{"formula": "amorphous InGaZnO4", "case": "O atom (neighbours Ga at 1.81 Å (which has 4 O), Ga at 1.85 Å (4 O), Zn at 2.08 Å (4 O)), defect-free, quenched sample 5", "xc": "LAK ΔSCF on r2SCAN geometries", "remark": "not checked against measurements; a learned potential made the glass", "O 1s core-level shift (CLS) from the mean O binding energy in the pristine film [eV]": 0.73}
{"formula": "dehydrated a-SiO2 (strained, exposed Si sites, 1.4 free OH nm⁻²)", "case": "O atom (in OH; bonded to H, and to Si of the surface; accepting an H bond from O, donating an H bond to O) of reacted H2O (split into OH (on Si) and H (on O)), coverage 0.69 per nm²", "xc": "PBEsol ΔSCF on r2SCAN+rVV10 geometries", "remark": "not checked against measurements; one small patch, and a learned potential made the glass; the surface is metastable, as it has a lower form; other products may be lower", "ΔEB(O 1s) relative to O bound to 2 H in H2O(g) [eV]": -1.03}